With r²SCAN, we obtain for Ti4PdZn in P4/mmm a states at the Fermi level of 0.70 per eV per atom.